wurtzite BeO (space group P63mc), interstitial Li, charge +1, no free-carrier scattering, 1e20 defects/cm³ | r²SCAN + T-matrix and Boltzmann transport (remark: this method missed its lab check on dopants that give free carriers; the defect's scattering is probably a little low) | mean phonon-defect scattering rate from the force-constant change alone (3 THz) 0.078 ns⁻¹ | mean phonon-defect scattering rate from the force-constant change alone (4 THz) 0.27 ns⁻¹ | mean phonon-defect scattering rate from the force-constant change alone (6 THz) 1.5 ns⁻¹ | mean phonon-defect scattering rate from the force-constant change alone (8 THz) 5.1 ns⁻¹ | mean phonon-defect scattering rate from the force-constant change alone (12 THz) 54 ns⁻¹ | mean phonon-defect scattering rate from the force-constant change alone (16 THz) 88 ns⁻¹